{"compound": "substitutional Ge impurity at a lattice site 4.6 Å beneath the (100) surface of Mo", "method": "rev-vdW-DF2", "height h of Ge above the top atoms of the bare surface [Å]": -4.59, "off-site displacement of Ge [Å]": 0.00, "distance from the germanium atom to its nearest molybdenum neighbor [Å]": 2.74, "QTAIM charge of Ge [e]": -0.46, "max. host atom displacement [Å]": 0.06}
{"compound": "one germanium atom incorporated on the nickel sublattice of NiSi at 4.0 Å below the Ni/Si-terminated (111) face", "system": "axes chosen so that b < a < c", "method": "rev-vdW-DF2", "height h of Ge above the top atoms of the bare surface [Å]": -3.91, "off-site displacement of Ge [Å]": 0.09, "distance from the germanium atom to its nearest silicon neighbor [Å]": 2.46, "distance from the germanium atom to its nearest nickel neighbor [Å]": 2.60, "QTAIM charge of Ge [e]": -0.15, "max. host atom displacement [Å]": 0.27}